Computed values

SnTiS4 (P-3m1), +1.6% biaxial strain in (0001), no Poisson relaxation
functional: LDA
strain energy Es: 5.778 meV/atom
average in-plane stress (tensile positive): 2.879 GPa

SnSi3O8 (P3), biaxially strained by -1.5% in the (0001) plane
functional: PET-OMAD-S (machine-learned potential)
strain energy Es: 1.206 meV/atom
average in-plane stress (tensile positive): -0.797 GPa

Zn2MgO3 (P3m1), biaxially strained by +1.5% in the (10-10) plane
functional: GGA-PBEsol
strain energy Es: 2.827 meV/atom
average in-plane stress (tensile positive): 2.701 GPa

Rh2CuSe4 (Fd-3m), biaxially strained by -0.5% in the (110) plane
functional: GGA-PBEsol
strain energy Es: 0.303 meV/atom
average in-plane stress (tensile positive): -0.515 GPa

FeB-type TiSi (Pnma), +2.4% biaxial strain in (100), no Poisson relaxation
functional: PET-OMAD-S (machine-learned potential)
strain energy Es: 18.13 meV/atom
average in-plane stress (tensile positive): 7.828 GPa

Fe2CaSrO6 (P4/mmm), biaxially strained by -1.5% in the (100) plane
functional: SevenNet-l3i5 (machine-learned potential)
strain energy Es: 3.512 meV/atom
average in-plane stress (tensile positive): -3.289 GPa

TiSSe, 2D sheet, uniaxially strained in-plane by +3%, normal to a shortest lattice vector
functional: GFN1-xTB (tight binding)
strain energy Es: 3.884 meV/atom
uniaxial stress (tension positive): 1.181 N/m

Sn3CaSe2S2 (P4/mmm), biaxially strained by +2% in the (001) plane
functional: PET-OMAD-S (machine-learned potential)
strain energy Es: 7.978 meV/atom
average in-plane stress (tensile positive): 2.478 GPa

Ge3Si13 (Pm), +1.5% biaxial strain in the (001) plane
functional: Tersoff (force field)
strain energy Es: 5.908 meV/atom
average in-plane stress (tensile positive): 3.015 GPa

Pb3CdTe4 (Imma), -2.4% biaxial strain in the (100) plane, other dimensions held
functional: GGA-PBEsol
strain energy Es: 16.99 meV/atom
average in-plane stress (tensile positive): -3.740 GPa

ZnCdMgO3 (P3m1), biaxially strained by +1% in the (0001) plane
functional: GGA-PBEsol
strain energy Es: 1.149 meV/atom
average in-plane stress (tensile positive): 1.379 GPa

SrBiO2I (Cmcm), -0.5% biaxial strain in the (010) plane
functional: GGA-PBEsol
strain energy Es: 0.469 meV/atom
average in-plane stress (tensile positive): -0.588 GPa

TaTiWMo (Pmmn), +3% uniaxial strain along [100]
functional: MACE-MPA-0 (machine-learned potential)
strain energy Es: 11.94 meV/atom
uniaxial normal stress (compression negative): 7.713 GPa

cubic TiSrO3, +1.6% biaxial strain in (001), no Poisson relaxation
functional: LDA
strain energy Es: 8.073 meV/atom
average in-plane stress (tensile positive): 7.161 GPa

PtSnS4 (P2/m), +2% biaxial strain in (100), no Poisson relaxation
functional: r2SCAN+rVV10
remark: doubtful: it includes the strain energy of another functional's geometry
strain energy Es: 9.252 meV/atom

In2KCSb (P4mm), biaxially strained by +3% in the (001) plane
functional: r²SCAN
remark: doubtful
strain energy Es: 10.24 meV/atom

CrInO3 (R3c), biaxially strained by -2% in the (11-20) plane
functional: PET-OMat-S (machine-learned potential)
strain energy Es: 7.684 meV/atom
average in-plane stress (tensile positive): -5.443 GPa

TiSnSr2O6 (Fm-3m), +2.4% strain along the [110] axis, no transverse cell relaxation
functional: PET-OMAD-S+D3(BJ) (machine-learned potential)
strain energy Es: 6.507 meV/atom
uniaxial normal stress (compression negative): 6.854 GPa

Pd2Co3 (R-3m), +1.6% biaxial strain in the (001) plane
functional: GGA-PBEsol
remark: doubtful
strain energy Es: 8.202 meV/atom

GeSiO4 (P321), -1% strain applied along the [0001] axis
functional: GGA-PBEsol
strain energy Es: 0.949 meV/atom
uniaxial normal stress (compression negative): -1.730 GPa

InCuSe2 (P-4m2), +1% strain applied along the [001] axis
functional: optB88-vdW
strain energy Es: 0.256 meV/atom
uniaxial normal stress (compression negative): 0.306 GPa

SnGe4SiN8 (Pm), -0.8% strain applied along the [100] axis
functional: MACE-MPA-0+D3(BJ) (machine-learned potential)
strain energy Es: 0.316 meV/atom
uniaxial normal stress (compression negative): -0.986 GPa

cotunnite-type CaH2, under +4.5% shear between [001] and [100]
functional: GGA-PBE
strain energy Es: 2.655 meV/atom
shear component of the stress tensor: 1.587 GPa

VNbTaN3 (Pm), biaxially strained by -2.4% in the (100) plane
functional: MACE-MPA-0 (machine-learned potential)
strain energy Es: 23.69 meV/atom
average in-plane stress (tensile positive): -15.88 GPa

Ga2PAs (P3m1), biaxially strained by +2.4% in the (0001) plane
functional: GFN1-xTB (tight binding)
strain energy Es: 11.21 meV/atom
average in-plane stress (tensile positive): 3.061 GPa

Ru2WZr3Si3 (Amm2), biaxially strained by +1.5% in the (001) plane
functional: PET-OMAD-S (machine-learned potential)
strain energy Es: 7.126 meV/atom
average in-plane stress (tensile positive): 4.716 GPa

ZnNaP (P4/nmm), -3% strain applied along the [001] axis
functional: GGA-PBEsol
strain energy Es: 4.295 meV/atom
uniaxial normal stress (compression negative): -2.382 GPa

SnSiO4 (Cmmm), -0.5% strain applied along the [100] axis
functional: LDA
strain energy Es: 0.361 meV/atom
uniaxial normal stress (compression negative): -2.134 GPa

SiSn (R-3m), biaxially strained by -1% in the (11-20) plane
functional: GGA-PBEsol
strain energy Es: 2.241 meV/atom
average in-plane stress (tensile positive): -1.343 GPa

CoRuMoNb (Pmmm), biaxially strained by +2.4% in the (001) plane
functional: GGA-PBEsol
remark: doubtful
strain energy Es: 10.48 meV/atom

NbHf3O8 (I-42m), -1.5% strain applied along the [001] axis
functional: GGA-PBE
strain energy Es: 2.358 meV/atom
uniaxial normal stress (compression negative): -4.144 GPa

LiC (Immm), biaxially strained by +1.2% in the (001) plane
functional: CHGNet 0.3.0+D3(BJ) (machine-learned potential)
strain energy Es: 1.055 meV/atom
average in-plane stress (tensile positive): 1.232 GPa